DFT results

| formula | symmetry | case | theory | remark | isotropic ⁶⁹Ga hyperfine coupling a [MHz] | axial ⁶⁹Ga hyperfine coupling b (A∥ = a + 2b) [MHz] |
|---|---|---|---|---|---|---|
| wurtzite GaN | P63mc | As on N's site next to Li on Ga's site, charge -1, spin 1/2, about C3v symmetry, nucleus: Ga with 4 N at 1.90 to 1.97 Å and 1 Li at 2.64 Å, 4.64 Å from the atom with the most spin, mean of 3 alike | r2SCAN on HSE06 geometries | the isotropic part lacks core polarization; in a test radical the isotropic part was over 25% off the all-electron value | -0.40 | 3.60 |